DFT results

compound  symmetry  case  method  remark  result
CrAlS3  Cmc21  -  rVV10  -  lowest optical phonon at the zone centre (negative if imaginary) 79.35 cm⁻¹
epsilon-indium(II) selenide  P-6m2  +1% uniaxial strain parallel to [11-20]  HSE06+D3  -  lowest optical phonon at the zone centre (negative if imaginary) 12.78 cm⁻¹
Pb5C4Ge  I-4m2  +1% biaxial strain in the (001) plane, other dimensions held  r2SCAN  -  lowest optical phonon at the zone centre (negative if imaginary) 31.98 cm⁻¹
ScAu2AgGa2  P-3m1  -  PBEsol  -  lowest optical phonon at the zone centre (negative if imaginary) 33.81 cm⁻¹
Mg4ZnCd3Hg4  P-43m  at the lattice parameters of Mg4ZnCd3In4  PBEsol  -  lowest optical phonon at the zone centre (negative if imaginary) 22.37 cm⁻¹
Rh7Ga  Fm-3m  +0.8% uniaxial strain parallel to [001]  GFN1-xTB (tight binding)  -  lowest optical phonon at the zone centre (negative if imaginary) 108.0 cm⁻¹
Mg2Hg4Se5S  Cm  -  r2SCAN  -  lowest optical phonon at the zone centre (negative if imaginary) 21.91 cm⁻¹
CuAuAgIn  P42/mmc  -  PBEsol  -  lowest optical phonon at the zone centre (negative if imaginary) 47.63 cm⁻¹; resistivity from phonons at 300 K (in the basal plane) 6.679 μΩ cm; resistivity from phonons at 300 K (along c) 9.833 μΩ cm; electron-phonon coupling constant λ 0.398; electrons' mean free path at 300 K 12.91 nm
beta-molybdenum digermanide  -  -  PET-MAD-S 1.6 (machine-learned potential)  -  lowest optical phonon at the zone centre (negative if imaginary) 182.1 cm⁻¹
AuGaSe2  I-42d  -  PET-MAD-S 1.6 (machine-learned potential)  -  lowest optical phonon at the zone centre (negative if imaginary) -30.42 cm⁻¹
Pb3Sn3S2Se4  P-3m1  +2.25% uniaxial strain parallel to [1-100]  PET-OMAD-S (machine-learned potential)  -  lowest optical phonon at the zone centre (negative if imaginary) 15.28 cm⁻¹
lanthanum orthotantalate  C2/m  -  r2SCAN  -  lowest optical phonon at the zone centre (negative if imaginary) -32.75 cm⁻¹
KNa2CuO2  I4/mmm  -  PBEsol  -  lowest optical phonon at the zone centre (negative if imaginary) 100.3 cm⁻¹; mean lattice thermal conductivity at 300 K 2.378 W/(m K); lattice thermal conductivity across the c axis at 300 K 2.658 W/(m K); mean lattice thermal conductivity at 300 K with a single isotope of each element 2.388 W/(m K)
C40 vanadium disilicide  -  -  PET-OMat-S (machine-learned potential)  -  lowest optical phonon at the zone centre (negative if imaginary) 162.5 cm⁻¹
Ga4AlSb4As  I-4m2  -  HSE06  -  lowest optical phonon at the zone centre (negative if imaginary) 49.13 cm⁻¹
molybdenum diarsenide  C2/m  +4.5% uniaxial strain parallel to [001]  LDA  -  lowest optical phonon at the zone centre (negative if imaginary) 129.4 cm⁻¹
CuSiO3  Pmma  -  r2SCAN+D3(BJ)  not the ground state; doubtful  lowest optical phonon at the zone centre (negative if imaginary) 45.02 cm⁻¹
YZnGa2Al4  P4/mmm  -  MACE-MPA-0 (machine-learned potential)  -  lowest optical phonon at the zone centre (negative if imaginary) 62.91 cm⁻¹
In6AlAs6Sb  R3m  pressure: 4 GPa  GAM  -  lowest optical phonon at the zone centre (negative if imaginary) 21.32 cm⁻¹
Zn4PbGeO8  F-43m  -  PBEsol  -  lowest optical phonon at the zone centre (negative if imaginary) 80.90 cm⁻¹
BaLaCoO4  I4mm  -  MACE-MPA-0 (machine-learned potential)  -  lowest optical phonon at the zone centre (negative if imaginary) 62.23 cm⁻¹
Be4TeO7  F-43m  -  PBEsol  -  lowest optical phonon at the zone centre (negative if imaginary) 161.7 cm⁻¹; mean lattice thermal conductivity at 300 K 61.38 W/(m K); mean lattice thermal conductivity at 300 K with a single isotope of each element 64.65 W/(m K)
Sr2GeSiN4  I-4  -  PBEsol  -  lowest optical phonon at the zone centre (negative if imaginary) 130.5 cm⁻¹; mean electronic relative permittivity 5.468; long-wavelength refractive index (mean over directions) 2.338; birefringence (extraordinary less ordinary index) -0.099
Co4CuAgAl2  Cmmm  -  PBEsol  -  lowest optical phonon at the zone centre (negative if imaginary) -40.08 cm⁻¹
manganese gallium sulfide  I-4  -3% isotropic strain within the (001) plane  HSE06  -  lowest optical phonon at the zone centre (negative if imaginary) 102.8 cm⁻¹
In2GaAlP4  P3m1  -  PBEsol  -  lowest optical phonon at the zone centre (negative if imaginary) 44.64 cm⁻¹; mean lattice thermal conductivity at 300 K 26.95 W/(m K); lattice thermal conductivity across the c axis at 300 K 30.24 W/(m K); lattice thermal conductivity along the c axis at 300 K 20.38 W/(m K); mean lattice thermal conductivity at 300 K with a single isotope of each element 27.19 W/(m K)
Na2Pd3Se4  Fmmm  -  HSE06  -  lowest optical phonon at the zone centre (negative if imaginary) -45.27 cm⁻¹
Ir2Cu2Ni  R-3m  on the lattice of Ir2Cu2Pd  r2SCAN  -  lowest optical phonon at the zone centre (negative if imaginary) 60.58 cm⁻¹
InGa3AsSb3  R3m  -  r2SCAN  -  lowest optical phonon at the zone centre (negative if imaginary) 33.28 cm⁻¹
PtPdCd  C2/m  at the lattice parameters of PtPdIn  PET-OMat-S (machine-learned potential)  -  lowest optical phonon at the zone centre (negative if imaginary) 77.16 cm⁻¹
NbRh  P2/m  pressure: 3 GPa  r2SCAN  -  lowest optical phonon at the zone centre (negative if imaginary) 77.15 cm⁻¹
MnRh2Al3  P4/mmm  -  SOGGA  -  lowest optical phonon at the zone centre (negative if imaginary) 128.0 cm⁻¹